Computed values

HSE06-D3(BJ)//r2SCAN+rVV10 run on β-Si3N4(0001) with 6.0 NH2 and 6.0 NH per nm², reaction N-H* + SiH2(NEt2)2 → N-SiH(NEt2)2* + H2 (first ligand exchange), 1.50 nm² cell (remark: r2SCAN+rVV10 missed its lab check on barriers) finished: activation barrier (from the adsorbed state) = 1.39 eV, transition-state energy (relative to the separated reactants) = 0.63 eV, reverse barrier (from the adsorbed products) = 1.69 eV, overall barrier (largest rise from any state to a later one, desorption included) = 1.39 eV
r2SCAN+rVV10 run on α-cristobalite SiO2(101) with 4.9 single silanols per nm², etch step (*O)3SiF + CHF3(g) → (*O)2SiF2 + *OCHF2 (CHF3 breaking the Si-O back bond), 1.63 nm² cell (remark: this method missed its lab check on barriers) finished: activation barrier (from the adsorbed state) = 2.80 eV, transition-state energy (relative to the separated reactants) = 2.41 eV, reverse barrier = 2.12 eV, overall barrier (largest rise from any state to a later one) = 2.80 eV
HSE06-D3(BJ)//r2SCAN+rVV10 run on amorphous WO3 with 4.1 OH per nm² (a model of tungsten's native oxide), reaction O-H* + HfCp2Cl2 → O-Hf(C5H5)Cl2* + CpH (HfCp2Cl2 = dichlorobis(cyclopentadienyl)hafnium), 1.46 nm² cell (remark: r2SCAN+rVV10 missed its lab check on barriers; a lower path may exist; one patch of a glass that a learned potential made) finished: activation barrier (from the adsorbed state) = 1.43 eV, transition-state energy (relative to the separated reactants) = 0.19 eV
ωB97M-V//r2SCAN+rVV10 run on Si(100)-(2×1), with one OH and one H on each dimer, and every OH on the same side of the row, reaction O-[C3H9Si]* + Ru(EtCp)2 → O-Ru(EtCp)* + [C3H9Si]EtCp (Ru(EtCp)2 = bis(ethylcyclopentadienyl)ruthenium) at a full inhibitor layer of (dimethylamino)trimethylsilane (bound by SiMe3(NMe2) + H* → SiC3H9* + C2H7N; 3.4 per nm²), 1.18 nm² cell (remark: not checked against measurements; crowded by its periodic images; from a constrained structure, not a true saddle) finished: activation barrier (from the adsorbed state) = 6.72 eV